DFT results

According to r2SCAN, an O atom (bonded to 2 In and 2 Zn; 3.10 Å from the defect) at interstitial H (charge -1; as a hydroxyl; nearest metals Zn at 2.5 Å, In at 2.6 Å, Zn at 2.9 Å, In at 2.9 Å and Zn at 3.4 Å) in amorphous In-Ga-Zn oxide (In:Ga:Zn = 1:1:4) (remark: not checked against measurements; a learned potential made the glass; metals trap two of the electrons, and in HSE06 such forms are almost never as stable as charge +1; includes a lasting rearrangement of the glass; without the cell's charged background, about 0.2 eV higher per unit of positive charge; with the core hole its sign may differ) has an initial-state O 1s core-level shift (CLS) from the mean O binding energy in the defect-free film of -0.23 eV and an initial-state contribution to the O 1s binding energy shift, referenced to the same atom with no defect present of -0.02 eV.